Calculated properties

crystal & space group & functional & result \\
\hline
Sr$_2$VN$_3$ & Cmce & r2SCAN with spin–orbit coupling & spin-splitting energy ΔE (VB) 0.00 meV; valence-band spin-splitting strength α$_v$ 0.00 eV Å; conduction-band spin splitting Δ$_c$ 0.00 meV; spin-splitting coefficient α for conduction electrons 0.00 eV Å \\
C$_{12}$H$_{16}$B$_2$CaO$_6$ & P$\bar{1}$ & r2SCAN+rVV10 & average net Bader charge per Ca atom 1.66 e; average net Bader charge per H atom 0.25 e; average net Bader charge per B atom 2.32 e; average net Bader charge per C atom -0.15 e; average net Bader charge per O atom -1.41 e \\